formula; system; theory; remark; initial-state average ICOHP of the back bonds to As left unbroken, for surface Ga that gains 1 added O neighbours [eV]; ⟨ICOHP⟩ of intact Ga–As backbonds, after modification, surface Ga with 1 added O [eV]
initially bare GaAs(110), after adsorbing 17.7 O per nm²; 1.35 nm² cell; r2SCAN+rVV10; "a rebuilt layer, which a real surface needn't reach; from a provisional projection"; -4.90; -4.88